DFT results

With r2SCAN+SOC, we obtain for Hf replacing Y (next to 6 S) in S2SeY3 (space group P-3m1, no. 164) (1 out of 12) a ΔE_sub of 2.3 eV. With HSE06, we obtain for Cd substituting for Zn (site 2 of 3) in Hg5Zn3Te8 (space group P1) (1 in 6) (remark: doubtful: it includes the strain energy of another functional's geometry) a ΔE_sub of 0.0 eV. Calculations on As replacing Si (site 1 of 2) in P4PdSi3 (space group I-42m, no. 121) (1 out of 12) with HSE06 yield a ΔE_sub of 2.1 eV. Calculations on Fe substituting for Ir in D019 WIr3 (space group P63/mmc) (1 in 18) with MACE-MPA-0 (machine-learned potential) yield a ΔE_sub of 0.4 eV. With PBEsol, we obtain for Mg replacing Cu in chalcopyrite copper gallium ditelluride (+2% biaxial strain in the (001) plane, 1/8 doping) a ΔE_sub of -0.5 eV. With HSE06, we obtain for vanadium replacing Nb in Nb3Ru (space group Pm-3n, no. 223) (1 out of 24) a ΔE_sub of 0.2 eV. Calculations on Ni replacing Pd in Pd2Ta (space group Immm, no. 71) (1 out of 18) with PBEsol yield a ΔE_sub of 0.5 eV. Calculations on Sb replacing Pb (5-fold site) in ordered Cs0.75Na0.25Pb (space group P2_1/m, no. 11) (1 out of 16) with HSE06 (remark: doubtful: it includes the strain energy of another functional's geometry) yield a ΔE_sub of 0.1 eV.